First-principles data

WSiC2 (space group P3m1) (+1% biaxial strain in the (0001) plane) was studied in LDA (remark: doubtful: the average over energy may be far from the value at the Fermi level itself, and can even change the other way), where its electronic density of states near the Fermi level (within about 0.2 eV) equals 0.362 states/eV per atom. Within LDA, cuprous aluminate (space group No. 123) (remark: doubtful) is found to have an electronic density of states near the Fermi level (within about 0.2 eV) of 0.255 states/eV per atom.